Simulation summary

crystal; space group; functional; remark; formation energy [eV per atom]; experimental value
NaCl (table salt); -; PBE; doubtful: it includes the strain energy of another functional's geometry; -1.8; formation enthalpy = -411 kJ/mol (298 K, bomb calorimetry)
ordered ReSi0.5Ge0.5; P2_1; PBE; -; -0.1; -